Simulation summary

Task: estimate the PBEsol result for rhombohedral GeSb2Te4 in R-3m (+1% (0001) biaxial strain).
Answer: volume 29.1 Å³ per atom